Simulation summary

1. Ga-doped SiGe (35% Ge, [Ga] = 10^20 cm⁻³) grown at 700 °C: VASP (PBEsol with hybrid band edges) log₁₀ of the free-hole density nh in cm⁻³ 20.00, common logarithm of the compensating charge per cubic centimetre 15.54, log10 of the solubility limit in cm⁻³ 19.61, chemical potential excess over saturation 0.166 eV
2. Lu3ScV4O16 [P-4m2]: r2SCAN average volume per atom 12.5 A^3/atom
3. TlBiCl6 [C2/m]: optB88-vdW ΔEf -1.00 eV atom⁻¹
4. Cu3Sb4S8 [Pm]: PBE mass per unit volume 4.55 g/cm³, energy relative to competing phases 28 meV/atom, atomization energy per atom 3.28 eV atom⁻¹, DOS at the Fermi level 0.44 per eV per atom
5. MoS2 grown at 1100 °C (anion share 0.6) with Nb at a doping level of 10^20.7 cm⁻³: VASP (PBEsol with hybrid band edges) log₁₀ of the free-hole density nh in cm⁻³ 20.70, EA − EV 0.177 eV, log10 of the solubility limit in cm⁻³ 20.47, chemical potential excess over saturation 0.244 eV
6. Ag on Ag(100), at 300 K and 0.5 ML/s: VASP (PBE) energy barrier for adatom migration on a terrace 0.447 eV, step-edge descent barrier 0.585 eV, log10 of the island density in cm⁻² 12.46, uncoated seed fraction at a nominal thickness of 1 ML 31.5 %, fraction of atoms incorporated into the seed layer by exchange 0.0 %
7. negatively charged NV center with one side-site and one back-site silicon atom in diamond strained by (+0.6%, +0.6%, 0%): VASP (PBE) axial zero-field splitting (ZFS) constant D 2923 MHz, rhombic zero-field splitting 616 MHz, isotropic part of the ¹³C hyperfine tensor at C1 143 MHz, anisotropic hyperfine constant b of ¹³C at C1 14.1 MHz
8. K2Zn3S4 [Ibam], ion: Zn, by: vacancy, directions: 1: r2SCAN (on a learned potential's structures, which DFT didn't relax again where its forces were small, with any size correction from that potential's own relaxations) migration barrier for vacancy-mediated Zn diffusion 0.41 eV